DFT results

[SevenNet-l3i5 (machine-learned potential)] trigonal Ga6PAs5 in #156: lowest zone-center optical phonon frequency (negative if imaginary) = 36.35 cm-1
[GW (G₀W₀@PBE)] LaYO3 in P3m1, +2.4% biaxial strain in the (0001) plane: theoretical bandgap energy = 5.68 eV